With transition-state theory on rev-vdW-DF2//r2SCAN+rVV10, we obtain for the reaction HfCl4 → HfCl3* + Cl* at a full inhibitor layer of HCOOH (bound by HCOOH → CHO2* + ½ H2; 7.4 per nm²), less one molecule per cell, on bare W(110) (1.48 nm² cell, gas at 10 Pa) (remark: not checked against measurements; with estimated vibrations) a Arrhenius activation energy of the reaction from the adsorbed state (250 °C) of 1.08 eV, a log10 of the rate constant of the reaction from the adsorbed state in s⁻¹ (250 °C) of 2.7, a log10 of the reverse rate constant in s⁻¹ (250 °C) of 12.0 and a log10 of the forward rate per site in s⁻¹, ignoring the reverse reaction (250 °C) of 2.5.
Calculations on the reaction [C8H17S]* + MoCl5 → Cl* + [C8H17S]MoCl4 at a full inhibitor layer of 1-octanethiol (bound by OctSH + OH* → C8H17S* + H2O; 4.5 per nm²) on amorphous Al2O3 with 7.2 OH per nm² (1.11 nm² cell, gas at 10 Pa) with transition-state theory on rev-vdW-DF2//r2SCAN+rVV10 (remark: not checked against measurements; from a constrained structure, not a true saddle; one patch of a glass that a learned potential made; the slab has a lower form; the top may be a constrained point on the way into the layer; with estimated vibrations) yield a Arrhenius activation energy of the reaction from the adsorbed state (400 °C) of 0.83 eV, a log10 of the rate constant of the reaction from the adsorbed state in s⁻¹ (400 °C) of 5.9, a log10 of the reverse rate constant in s⁻¹ (400 °C) of 5.2 and a log10 of the reaction probability per collision (400 °C) of -8.3.
With transition-state theory on ωB97M-V//r2SCAN+rVV10, we obtain for the reaction [C4H10N]H* + HfCp(NMe2)3 → [C4H10N]Hf(C5H5)(NMe2)2* + HNMe2 (HfCp(NMe2)3 = (cyclopentadienyl)tris(dimethylamido)hafnium) at a full inhibitor layer of butylamine (bound by BuNH2 → C4H11N*; 1.7 per nm²), less one molecule per cell, on non-crystalline Si3N4 with 4.3 surface NH2 and 4.3 surface NH per square nanometer (1.16 nm² supercell, gas pressure 10 Pa) (remark: not checked against measurements; its edge-sharing tetrahedra may be unusually reactive; one patch of a glass that a learned potential made; the slab has a lower form; with estimated vibrations) a Arrhenius activation energy of the reaction from the adsorbed state (250 °C) of 0.69 eV, a log10 of the rate constant of the reaction from the adsorbed state in s⁻¹ (250 °C) of 5.2, a log10 of the reverse rate constant in s⁻¹ (250 °C) of 10.5 and a log10 of the reaction probability per collision (250 °C) of -2.4.
Calculations on the reaction O-H* + HfCl4 → O-HfCl3* + HCl at a full inhibitor layer of trimethoxy(propyl)silane (bound by Si(nPr)(OMe)3 + H* → SiC5H13O2* + CH4O; 1.6 per nm²), less one molecule per cell, on a-Ta2O5 with an OH site density of 4.7 sites/nm² (1.27 nm² supercell, gas pressure 10 Pa) with transition-state theory on optB88-vdW//r2SCAN+rVV10 (remark: not checked against measurements; one patch of a glass that a learned potential made; the slab has a lower form; with estimated vibrations) yield a Arrhenius activation energy of the reaction from the adsorbed state (250 °C) of 0.55 eV, a log10 of the rate constant of the reaction from the adsorbed state in s⁻¹ (250 °C) of 7.9 and a log10 of the reaction probability per collision (250 °C) of 0.0.
Calculations on the reaction NH2* + aniline → NHPh* + NH3 on aminated m-HfO2(001) with 3.8 bridging NH2/nm² and 3.8 bridging OH/nm² (1.06 nm² supercell, gas pressure 10 Pa) with transition-state theory on rev-vdW-DF2//r2SCAN+rVV10 (remark: this method missed its lab check on sticking probabilities; the slab has a lower form) yield a Arrhenius activation energy of the reaction from the adsorbed state (250 °C) of 0.73 eV, a log10 of the rate constant of the reaction from the adsorbed state in s⁻¹ (250 °C) of 5.9, a log10 of the reverse rate constant in s⁻¹ (250 °C) of 12.5 and a log10 of the reaction probability per collision (250 °C) of -5.1.
With transition-state theory on HSE06-D3(BJ)//r2SCAN+rVV10, we obtain for the reaction O-H* + Ru(EtCp)2 → O-Ru(EtCp)* + EtCpH (Ru(EtCp)2 = bis(ethylcyclopentadienyl)ruthenium) at a full inhibitor layer of (dimethylamino)trimethylsilane (bound by SiMe3(NMe2) + H* → SiC3H9* + C2H7N; 2.5 per nm²) on low-cristobalite SiO2(101) carrying 4.9 single (non-geminal) silanols per nm² (1.63 nm² supercell, gas pressure 10 Pa) (remark: not checked against measurements; a higher saddle may lie on the way; with estimated vibrations) a Arrhenius activation energy of the reaction from the adsorbed state (250 °C) of 4.07 eV, a log10 of the rate constant of the reaction from the adsorbed state in s⁻¹ (250 °C) of -28.2, a log10 of the reverse rate constant in s⁻¹ (250 °C) of 6.9 and a log10 of the reaction probability per collision (250 °C) of -40.9.
With transition-state theory on r2SCAN+rVV10, we obtain for the reaction HfCl4 → HfCl3* + Cl* at a full inhibitor layer of butanal (bound by butanal → C4H7O* + ½ H2; 5.9 per nm²) on bare Mo(110) (1.54 nm² cell, gas at 10 Pa) (remark: not checked against measurements; from a constrained structure, not a true saddle; includes a rearrangement of the surface; the top may be a constrained point on the way into the layer; with estimated vibrations) a Arrhenius activation energy of the reaction from the adsorbed state (250 °C) of 0.77 eV, a log10 of the prefactor of the reaction from the adsorbed state in s⁻¹ (250 °C) of 12.8, a log10 of the rate constant of the reaction from the adsorbed state in s⁻¹ (250 °C) of 5.5 and a log10 of the forward rate per site in s⁻¹, ignoring the reverse reaction (250 °C) of -3.1.
With transition-state theory on r2SCAN+rVV10, we obtain for the reaction [C6H6N]* + Ru(PhEt)(Et-chd) → [C6H6N]Ru(PhEt)* + Et-chd (Ru(PhEt)(Et-chd) = (1-ethyl-1,4-cyclohexadiene)(ethylbenzene)ruthenium) at a full inhibitor layer of aniline (bound by aniline → C6H6N* + ½ H2; 1.9 per nm²) on clean ruthenium (0001) surface (1.57 nm² supercell, gas pressure 10 Pa) (remark: not checked against measurements; from a constrained structure, not a true saddle; the true top may be higher; with estimated vibrations) a Arrhenius activation energy of the reaction from the adsorbed state (250 °C) of 1.47 eV, a log10 of the prefactor of the reaction from the adsorbed state in s⁻¹ (250 °C) of 15.0, a log10 of the rate constant of the reaction from the adsorbed state in s⁻¹ (250 °C) of 0.9 and a log10 of the reaction probability per collision (250 °C) of -8.2.
With transition-state theory on optB88-vdW//r2SCAN+rVV10, we obtain for the reaction [C6H13S]* + MoO2Cl2 → Cl* + [C6H13S]MoO2Cl at a full inhibitor layer of hexanethiol (bound by HexSH → C6H13S* + ½ H2; 5.6 per nm²) on bare TiN(100) surface (1.78 nm² supercell, gas pressure 10 Pa) (remark: not checked against measurements; from a constrained structure, not a true saddle; its electronic state is in doubt; the top may be a constrained point on the way into the layer; with estimated vibrations) a Arrhenius activation energy of the reaction from the adsorbed state (400 °C) of 2.03 eV and a log10 of the rate constant of the reaction from the adsorbed state in s⁻¹ (400 °C) of -3.2.
Calculations on the reaction O-H* + HfCp2Cl2 → O-Hf(C5H5)2Cl* + HCl (HfCp2Cl2 = dichlorobis(cyclopentadienyl)hafnium) on a-TiO2 with an OH site density of 4.1 sites/nm² (1.46 nm² supercell, gas pressure 10 Pa) with transition-state theory on rev-vdW-DF2//r2SCAN+rVV10 (remark: this method missed its lab check on sticking probabilities; a lower path may exist; one patch of a glass that a learned potential made; the saddle covers only part of the step) yield a Arrhenius activation energy of the reaction from the adsorbed state (250 °C) of 0.61 eV, a log10 of the rate constant of the reaction from the adsorbed state in s⁻¹ (250 °C) of 6.7, a log10 of the reverse rate constant in s⁻¹ (250 °C) of 7.7 and a log10 of the reaction probability per collision (250 °C) of -2.1.
Calculations on the reaction Hf(NEtMe)4 → C12H31HfN4* + H* (by C-H scission; Hf(NEtMe)4 = tetrakis(ethylmethylamido)hafnium) at a full inhibitor layer of butylphosphonic acid (bound by BuPO3H2 → PC4H10O3* + ½ H2; 5.4 per nm²) on clean copper (111) surface (1.48 nm² supercell, gas pressure 10 Pa) with transition-state theory on r2SCAN+rVV10 (remark: not checked against measurements; a surface atom is drawn up, over an unknown barrier; from a constrained structure, not a true saddle; with estimated vibrations) yield a Arrhenius activation energy of the reaction from the adsorbed state (250 °C) of 4.02 eV, a log10 of the prefactor of the reaction from the adsorbed state in s⁻¹ (250 °C) of 12.4, a log10 of the rate constant of the reaction from the adsorbed state in s⁻¹ (250 °C) of -26.3 and a log10 of the reaction probability per collision (250 °C) of -42.1.
With transition-state theory on rev-vdW-DF2//r2SCAN+rVV10, we obtain for the reaction Ru(EtCp)(NC4H4) → C11H12NRu* + H* (by C-H scission; Ru(EtCp)(NC4H4) = (ethylcyclopentadienyl)(pyrrolyl)ruthenium) on bare C54-phase TiSi2(001) (1.57 nm² supercell, gas pressure 10 Pa) (remark: this method missed its lab check on sticking probabilities; its electronic state is in doubt; the adsorbed molecule has a nearly broken bond; the slab has a lower form) a Arrhenius activation energy of the reaction from the adsorbed state (250 °C) of 0.77 eV and a log10 of the rate constant of the reaction from the adsorbed state in s⁻¹ (250 °C) of 5.3.
Calculations on the reaction Si-H* + SiMe3(NMe2) → Si-SiMe3* + HNMe2 (SiMe3(NMe2) = (dimethylamino)trimethylsilane) on SiC (4H polytype, (0001) surface, one H bound to each top Si) (0.98 nm² supercell, gas pressure 10 Pa) with transition-state theory on optB88-vdW//r2SCAN+rVV10 (remark: r2SCAN+rVV10 missed its lab check on sticking probabilities; on the hexagonally stacked one of this polytype's two terraces) yield a Arrhenius activation energy of the reaction from the adsorbed state (250 °C) of 2.83 eV, a log10 of the rate constant of the reaction from the adsorbed state in s⁻¹ (250 °C) of -17.3, a log10 of the reverse rate constant in s⁻¹ (250 °C) of -6.7 and a log10 of the reaction probability per collision (250 °C) of -29.3.
Calculations on the reaction Ru(tmm)(CO)3 → Ru(tmm)(CO)2* + CO (Ru(tmm)(CO)3 = tricarbonyl(trimethylenemethane)ruthenium) at a full inhibitor layer of butanal (bound by butanal + H* → C4H9O*; 3.0 per nm²), less one molecule per cell, on hydroxylated m-ZrO2(-111), bridging OH coverage 4.5 nm⁻² (1.33 nm² supercell, gas pressure 10 Pa) with transition-state theory on ωB97M-V//r2SCAN+rVV10 (remark: not checked against measurements; with estimated vibrations) yield a Arrhenius activation energy of the reaction from the adsorbed state (250 °C) of 1.93 eV, a log10 of the rate constant of the reaction from the adsorbed state in s⁻¹ (250 °C) of -5.5, a log10 of the reverse rate constant in s⁻¹ (250 °C) of 10.1 and a log10 of the reaction probability per collision (250 °C) of -13.9.